{"formula": "MgPb₃S₄", "sg": "C2/m", "case": "neutral Mg self-interstitial, 48 atoms/cell", "xc": "GGA-PBEsol", "max. displacement of host atoms [Å]": 0.526}
{"formula": "IrMn₃", "sg": "Pm3̄m", "case": "neutral interstitial C, 32 atoms/cell", "xc": "r2SCAN meta-GGA", "max. displacement of host atoms [Å]": 0.066}
{"formula": "CdHgSe₄Zn₂", "sg": "P4̄2m", "case": "neutral Cd self-interstitial, 32 atoms/cell", "xc": "GGA-PBEsol", "max. displacement of host atoms [Å]": 2.848}
{"formula": "Al₂AsIn₄N₅", "sg": "Cm", "case": "neutral N vacancy (next to 1 Al), 36 atoms/cell", "xc": "r2SCAN meta-GGA", "max. displacement of host atoms [Å]": 0.202}
{"formula": "C₂NbTaTi₂", "sg": "P3m1", "case": "neutral Nb self-interstitial, 48 atoms/cell", "xc": "r2SCAN meta-GGA", "max. displacement of host atoms [Å]": 0.230}
{"formula": "Ba₂NbO₆Ti", "sg": "P4/mmm", "case": "neutral Ti self-interstitial, 30 atoms/cell", "xc": "r2SCAN meta-GGA", "max. displacement of host atoms [Å]": 0.464}
{"formula": "At₆Cs₂RbSc", "sg": "Fm3̄m", "case": "neutral Sc self-interstitial, 30 atoms/cell", "xc": "r2SCAN meta-GGA", "max. displacement of host atoms [Å]": 0.992}
{"formula": "GaAl5N5P", "sg": "Cm", "case": "neutral Al vacancy (site 2 of 5), 36-atom cell", "xc": "r2SCAN meta-GGA", "max. displacement of host atoms [Å]": 0.543}
{"formula": "GaMg₃", "sg": "P6̄m2", "case": "neutral Mg self-interstitial, 48 atoms/cell", "xc": "GGA-PBEsol", "max. displacement of host atoms [Å]": 2.748}
{"formula": "F₂MgMnO₈P₂V", "sg": "P1̄", "case": "neutral O vacancy (site 3 of 4), 30 atoms/cell", "xc": "r2SCAN meta-GGA", "max. displacement of host atoms [Å]": 0.164}
{"formula": "AuBaIn₃", "sg": "I4mm", "case": "neutral Au self-interstitial, 25 atoms/cell", "xc": "r2SCAN meta-GGA", "max. displacement of host atoms [Å]": 0.482}
{"formula": "BrHIK", "sg": "Pm", "case": "neutral K self-interstitial, 48 atoms/cell", "xc": "GGA-PBEsol", "max. displacement of host atoms [Å]": 1.994}
{"formula": "tellurium trioxide", "sg": "P6₃22", "case": "neutral interstitial H, 48 atoms/cell", "xc": "r2SCAN meta-GGA", "max. displacement of host atoms [Å]": 0.118}
{"formula": "Ga₆In₂N₇Sb", "sg": "Pm", "case": "neutral In self-interstitial, 32 atoms/cell", "xc": "GGA-PBEsol", "remark": "doubtful: a label or description may not fit the structure that was computed", "max. displacement of host atoms [Å]": 2.478}
{"formula": "Al₅AsIn₂Sb₆", "sg": "Imm2", "case": "neutral interstitial O, 28 atoms/cell", "xc": "HSE06 hybrid DFT", "max. displacement of host atoms [Å]": 0.567}
{"formula": "Y8SiSe3S4", "sg": "R-3m", "case": "neutral Y interstitial, 32-atom cell", "xc": "r2SCAN meta-GGA", "max. displacement of host atoms [Å]": 0.712}
{"formula": "Co₂NbTe₃", "sg": "P2₁/m", "case": "neutral Co self-interstitial, 24 atoms/cell", "xc": "r2SCAN+rVV10", "max. displacement of host atoms [Å]": 0.107}
{"formula": "CaInMg", "sg": "I4/mmm", "case": "neutral interstitial H, 30 atoms/cell", "xc": "r2SCAN meta-GGA", "max. displacement of host atoms [Å]": 0.092}
{"formula": "Ta2Mo3", "sg": "I4/mmm", "case": "neutral Mo-on-Ta antisite, 25-atom cell", "xc": "r2SCAN meta-GGA", "max. displacement of host atoms [Å]": 0.025}
{"formula": "CuIn4", "sg": "C2/m", "case": "neutral C interstitial, 30-atom cell", "xc": "r2SCAN meta-GGA", "max. displacement of host atoms [Å]": 0.862}
{"formula": "Cd2GeSe4", "sg": "I-4", "case": "neutral O interstitial, 35-atom cell", "xc": "r2SCAN meta-GGA", "max. displacement of host atoms [Å]": 0.549}
{"formula": "Al₃FeLa₃Si₂", "sg": "P31m", "case": "neutral La vacancy, 27 atoms/cell", "xc": "r2SCAN meta-GGA", "max. displacement of host atoms [Å]": 0.151}
{"formula": "MnS₂Zr₆", "sg": "P31m", "case": "neutral interstitial Ar, 27 atoms/cell", "xc": "GGA-PBEsol", "max. displacement of host atoms [Å]": 0.572}
{"formula": "AlBAs2", "sg": "P1", "case": "neutral H interstitial, 24-atom cell", "xc": "r2SCAN meta-GGA", "max. displacement of host atoms [Å]": 0.300}